Within r²SCAN+rVV10, K3Al2As3 (P21/m) is found to have a relative coherence contribution to the lattice thermal conductivity at 300 K (dispersion-corrected r2SCAN) of 15 %, a r2SCAN+vdW average phonon linewidth-to-frequency ratio at 300 K of 2.8 %, a MFP below which phonons contribute 50% of κ_lat at 300 K (r²SCAN, BTE) of 9.7 nm, a mean κ_lat at 300 K with no phonon–isotope scattering (r2SCAN phonon BTE) of 1.25 W/m·K, a four-phonon contribution to the total scattering rate of heat-carrying phonons at 300 K (BTE, r2SCAN) of 10 % and a lattice thermal conductivity along the most conductive direction at 300 K (BTE, r2SCAN) of 1.71 W/m·K.